DFT results

MgCuGe (F$\bar{4}$3m, no. 216); PBEsol; formation enthalpy -0.1 eV per atom